DFT results

* hydroxylated α-cristobalite SiO2(101) (4.9 OH/nm², single silanols), etch step (*O)2SnF2 + HF(g) + H2O(g) → (*O)SnF3···*OH + H2O(g) (HF adding across the Sn-O back bond, with H2O as the proton's relay; once the site has reacted with 1 HF; Sn in place of the reacting Si atom; the site also has a dative bond to *OH), simulation cell of 1.63 nm²: r²SCAN+rVV10 Δμ_⊥ per cell (outward positive, post-step minus pre-step surface, any gas product gone) -0.19 e Å
* H/Ge(100)-(2×1) with H-Ge-Ge-H dimers, etch step F2(g) → F (on a further Ge) + F (on the site's own Ge), with none of the surface's bonds parted (the first reaction of F2 near the Ge-Ge back bond of (*Ge)2GeF2; once the site has reacted with 1 HF), simulation cell of 1.28 nm²: r²SCAN+rVV10 shift in the cell's outward dipole moment in the adsorbed-product state, referenced to the surface before the step -0.40 e Å
* β-Si3N4(0001) slab capped with 6.0 NH2/nm² and 6.0 NH/nm², etch step (*N)2(*NH)Si(OH) + H2O(g) → (*N)2Si(OH)2···*NH2 (H2O adding across the Si-N back bond (to *NH)), simulation cell of 1.50 nm²: r²SCAN+rVV10 shift in the cell's outward dipole moment in the adsorbed-product state, referenced to the surface before the step 0.05 e Å
* otherwise passivated Si(001)-(2×1):Cl surface, reaction C2H4(g) → C2H4* (addition to dangling bonds; one C atom bonds to each site) at the two atoms of one dimer (bare Si and bare Si), in-plane supercell area of 2.36 nm²: r²SCAN+rVV10 change in the supercell dipole moment along the outward surface normal from the pre-reaction surface to the TS 0.34 e Å, change in the cell's outward dipole (with the products adsorbed, from the surface before the step) 0.21 e Å
* Si0.5Ge0.5(100)-(2×1):H (one H per dimer atom), etch step (*Ge)(*GeH)(*Si)SiH + HF(g) → (*Ge)(*GeH)SiHF + *SiH (HF breaking the Si-Si back bond), central Si, starting bonds to H/Si/Ge/Ge = 1.49/2.36/2.40/2.45 Å, dissociation of the 2.36 Å bond, 1.22 nm² per cell: r²SCAN+rVV10 (remark: one random arrangement of the alloy) Δμ_z per cell (TS − initial surface, z pointing out of the surface) -0.09 e Å, TS Hirshfeld charge (reacting F atom) -0.20 e, TS Hirshfeld charge (reacting H atom) 0.01 e, shift in the cell's outward dipole moment in the adsorbed-product state, referenced to the surface before the step -0.11 e Å